compound & case & theory & remark & result \\
\hline
vacuum-separated ZrO$_2$ (001) slab containing 6 cation planes and constructed from the non-centrosymmetric orthorhombic structure (space group Pca2_1) & polar direction c, 27 Å² surface cell with 1 H⁺ attached to the negative face and 1 NH$_2$⁻ to the positive face & r²SCAN+rVV10 & not checked against measurements & mean bond distance from O to its 2 nearest-neighbor cations at the surface the polarization points away from 2.01 Å; mean Bader charge q$_B$ of oxygen with 2 cation neighbours at the negatively polarised face -1.24 e; mean bond distance from O to its 3 nearest-neighbor cations at the surface the polarization points away from 2.18 Å; mean Bader charge q$_B$ of oxygen with 3 cation neighbours at the negatively polarised face -1.35 e; average cation–OH bond length for 2-fold coordinated OH on the negative polar surface 2.19 Å; mean Bader charge on OH bonded to 2 cations at the negative polar face -0.68 e \\
Si(100)-(2×1), with one NH2 and one H on each dimer, and every NH2 on the same side of the row & Hf atom (bonded to 4 Cl, and to 2 N of the surface) of intact adsorbed HfCl4, coverage 0.85 per nm² & r²SCAN ΔSCF on r²SCAN+rVV10 geometries & not checked against measurements; less sure for a transition metal in a compound & ΔBE_initial(Hf 4f7/2) vs. Hf bonded to 4 Cl in HfCl$_4$(g) -1.57 eV \\